Calculated properties

ωB97M-V/SMD//B3LYP-D4 gives the first transition state in the aqueous cleavage of the W-N bond of WO2(OH)-NHWO2OH (a cluster model of the oxidised surface of a nitride of W) by HF (3 further explicit waters, etchant at 1 mol/L, a path on which the metal first binds the new group; at this point: W-F forms) a Wiberg index of the scissile W–N bond to the leaving group of 0.27, a charge of the central W in Knizia's intrinsic atomic orbital scheme of 2.07 e, a leaving N atom charge (IAO) of -0.95 e and a W-F WBO (bond being formed) of 0.06.